[DFT-LDA] NiAs-type vanadium monosulfide: electronic density of states near the Fermi level (within about 0.2 eV) = 0.685 states/eV per atom, average v_F = 3.747 10⁵ m/s
[DFT-LDA] Ta2VN3 (P-6), -0.75% biaxial strain in the (0001) plane (remark: doubtful): electronic density of states near the Fermi level (within about 0.2 eV) = 0.184 states/eV per atom
[r2SCAN meta-GGA] MnZn (Pm-3m), cell parameters taken from AgZn: electronic density of states near the Fermi level (within about 0.2 eV) = 0.405 states/eV per atom, average v_F = 7.888 10⁵ m/s, DOS spin polarization near E_F = -33.17 %, maximum spin magnetic moment on a single atom = 3.944 Bohr magnetons [observed: unstrained Mn0.50Zn0.50 (alloy, β1, CsCl type, Pm-3m): ordered moment 3.4 μB (for Mn, canted, total Mn moment, neutron diffraction)]
[DFT (PBE)] ScSn3As4 (Pm-3m): electronic density of states near the Fermi level (within about 0.2 eV) = 0.282 states/eV per atom, VRH shear modulus G = 39.06 GPa, VRH Young's modulus = 98.75 GPa, elastic stiffness constant C11 = 161.2 GPa, elastic stiffness constant C12 = 24.08 GPa, elastic stiffness constant C44 = 26.31 GPa
[LAK] ordered Si0.5Ge0.5 (I-4m2): electronic density of states near the Fermi level (within about 0.2 eV) = 0.332 states/eV per atom, average v_F = 13.86 10⁵ m/s
[rev-vdW-DF2] SnZrMoSe6 (P3m1): electronic density of states near the Fermi level (within about 0.2 eV) = 0.272 states/eV per atom
[optB88-vdW] cubic vanadium carbide: electronic density of states near the Fermi level (within about 0.2 eV) = 0.590 states/eV per atom, average v_F = 4.490 10⁵ m/s, VRH shear modulus G = 210.8 GPa, VRH Young's modulus = 513.8 GPa, elastic stiffness constant C11 = 638.1 GPa, elastic stiffness constant C12 = 137.2 GPa [observed: shear modulus 157 GPa (298 K), Young's modulus 434 GPa (ceramic, 298 K, self-bonded sintered compact)]
[optB88-vdW] 1T-platinum diselenide (P-3m1) (remark: doubtful: it relaxed to a cell whose proportions differ from the given one's by over 8%): electronic density of states near the Fermi level (within about 0.2 eV) = 0.172 states/eV per atom, VRH shear modulus G = 25.00 GPa, VRH Young's modulus = 63.22 GPa, elastic stiffness constant C11 = 144.1 GPa, elastic stiffness constant C12 = 48.71 GPa, elastic stiffness constant C13 = 28.11 GPa